Calculated properties

Fe₄Pd₄Ni₅ (100) surface [I4/m], d_slab = 4.7 Å / AM05 / density of states within about 0.2 eV of the Fermi level 0.782 states/eV per atom / largest spin moment on one atom 3.194 μB
CsFeGaF₆ (112̄0) surface [P312], d_slab = 10.8 Å / HISS / largest spin moment on one atom 3.630 μB
FePt3Ni4 [Immm] / EAM (force field) / shear modulus (Hill average) 55.73 GPa / Young's modulus (Hill average) 153.1 GPa / Poisson's ratio (Hill average) 0.374 / longitudinal speed of sound in a polycrystal 4.286 km/s / transverse speed of sound in a polycrystal 1.925 km/s / elastic Debye temperature 281.7 K
CaMgF₄ [C2/c], neutral vacant calcium site (Va_{Ca}), cell size N_atoms = 24 / PBEsol / net spin moment of the cell 2 μB / largest spin moment on one atom 0.472 μB
PH₄Br [P4/nmm], neutral vacant hydrogen site (Va_{H}), cell size N_atoms = 48 / LDA / net spin moment of the cell 1 μB / largest spin moment on one atom 0.561 μB
HfZrTi2N4 [P4mm], Nb substituting for Ti (site 2 of 2), 1 in 8 / HSE06 / density of states within about 0.4 eV of the Fermi level 0.314 states/eV per atom
Nb₂IrAl₃ (101̄0) surface [P6₃/mmc], d_slab = 8.9 Å / MS0 / density of states within about 0.2 eV of the Fermi level 0.459 states/eV per atom
Zr5NiSb3 [P63/mcm] / HSEsol / density of states within about 0.4 eV of the Fermi level 0.499 states/eV per atom